Computed values

Compound & System & Theory & Remark & Adsorption energy (negative if bound) [eV] \\
\hline
ZrCl$_4$ on F-functionalized α-cristobalite SiO$_2$(101) (4.9 F per nm²) & not dissociated, surface concentration 0.61E14 cm-2 & RPBE-D3//r²SCAN+rVV10 & not checked against measurements & -0.32 \\